{"compound": "Cu2ZrS3", "space_group": "C2/m", "method": "mBEEF", "electron band mass [m₀]": 0.98}
{"compound": "BaHfWN4", "space_group": "P21/m", "method": "DFT-LDA", "electron band mass [m₀]": 1.65}
{"compound": "ZnCd3Ta2N6", "space_group": "C2/m", "method": "DFT (PBEsol)", "electron band mass [m₀]": 0.56}
{"compound": "VH4O2I2", "space_group": "C2/m", "method": "MS-B86bl", "remark": "doubtful", "electron band mass [m₀]": 1.44}
{"compound": "Mo2SeTe3", "space_group": "C2/m", "method": "rMS-RPBEl", "electron band mass [m₀]": 0.57}
{"compound": "BaCaTi2O6", "space_group": "Pmm2", "method": "HSE06 hybrid DFT", "electron band mass [m₀]": 0.73}
{"compound": "Bi5SbS2Te7", "space_group": "Cm", "method": "rVV10", "electron band mass [m₀]": 0.12}
{"compound": "Ca2Pb4TeSe3S2", "space_group": "Pmm2", "method": "r2SCAN meta-GGA", "electron band mass [m₀]": 0.23}
{"compound": "Ga2TeSe", "space_group": "P3m1", "method": "r2SCAN+D3(BJ)", "electron band mass [m₀]": 0.14}
{"compound": "RbMgAgTe2", "space_group": "I-4m2", "method": "r2SCAN meta-GGA", "electron band mass [m₀]": 0.19}
{"compound": "CdHg2SeTe2", "space_group": "C2", "method": "r2SCAN meta-GGA", "electron band mass [m₀]": 0.35}
{"compound": "InSiTe3", "space_group": "P-31m", "system": "sheet, 2 layers", "method": "r2SCAN+D3(BJ)", "electron band mass [m₀]": 0.29}